Calculated properties

formula, symmetry, case, method, result, experiment
CuNiO₅P, "C2/m, No. 12", element: Li, r2SCAN meta-GGA, average lithium insertion voltage 3.50 V; specific capacity Q at full Li insertion 57 mAh/g, -
InPdMg, "P4/mbm, No. 127", -, r2SCAN+rVV10, ΔHf -0.51 eV/atom, -
Mn₄Li₆O₇, "R3, No. 146", -, r2SCAN meta-GGA, maximum atomic magnetic moment μ_max 3.86 Bohr magnetons; spontaneous magnetization 0.00 T; energy advantage of parallel spin alignment over the best alternative arrangement -180 meV per magnetic atom, -
IrLiF₆, "R3̄, No. 148", -, r2SCAN meta-GGA, ρ_calc 5.29 g cm⁻³; decomposition energy ΔEd (compound minus competing phases) -29 meV atom⁻¹; cohesive energy 3.84 eV/atom, -
Co₂RbF₆, "P4₂/mmc, No. 131", -, r2SCAN+U, total magnetic moment per atom 0.11 μB/atom, -
VO, "C2/m, No. 12", -, r2SCAN meta-GGA, ρ_calc 5.46 g cm⁻³; cohesive energy 5.99 eV/atom; DOS(EF) 0.684 per eV per atom, "VO (Fm-3m): cohesive energy 6.193 eV per atom (heats of formation); VO (rock-salt, Fm-3m): density 5.758 g/cm³ (287 K)"
SnPbS₂, "R3̄m, No. 166", -, DFT (PBE), total magnetic moment per atom 0.00 μB/atom, -
CuMgSc, "P6̄2m, No. 189", non-spin-polarized, r2SCAN meta-GGA, ΔHf -0.15 eV/atom, -